Simulation summary

r²SCAN run on Li2Mg2HfO5 in C2/m finished: volume = 9.7 Å³ per atom
r²SCAN run on Tb2FeSi2 in C2/m (remark: 4f moments left out) finished: largest atomic moment = 2.42 μB, magnetisation = 0.00 T, size of the spin polarisation at Fermi level = 0.0 %, lead of parallel spins over the best other order = -75 meV per magnetic atom
GGA-PBE run on EuMgS2 in R-3m finished: volume = 21.6 Å³ per atom
r2SCANh run on Ba2TaMoO6 in Fm-3m finished: volume = 13.8 Å³ per atom
rev-vdW-DF2 run on PbGa2Br8 in C2/m finished: computed band gap = 2.79 eV
r²SCAN run on Zr5Ge3C in P6_3/mcm finished: density = 7.11 g/cm³, energy above competing phases = -19 meV/atom, cohesive energy = 6.26 eV/atom, states at Fermi level = 0.58 per eV per atom
the free ion's multiplets run on CrB-type YbSi finished: free f ion's effective moment at 300 K = 4.5 μB
r2SCAN+rVV10 run on K2MoCl4 in P4/mmm finished: volume = 28.1 Å³ per atom
HSEsol run on thorium(IV) selenide in Pnma finished: computed least direct gap = 1.04 eV, density = 8.71 g/cm³ [lab value: density 8.5 g/cm³]
HSE run on La2SnS5 in Pbam finished: computed band gap = 0.60 eV
r2SCAN+U run on MnFeF5 in C2 finished: computed least direct gap = 1.90 eV
r2SCAN linear response, Monte Carlo run on FeCoIr2 in Pmma, transition: Néel finished: Néel temperature by linear response = 1264 K
r2SCAN+U run on Li2MnSnO4 in P2/c finished: energy of formation = -2.07 eV per atom
r2SCAN+U run on CsMnVO4 in R-3m finished: energy of formation = -2.34 eV per atom
r²SCAN run on PdGa2S4 in I4/m finished: net moment = 0.00 μB per atom
r²SCAN run on YB3C in P4/mbm finished: density = 4.68 g/cm³, cohesive energy = 6.46 eV/atom, states at Fermi level = 0.156 per eV per atom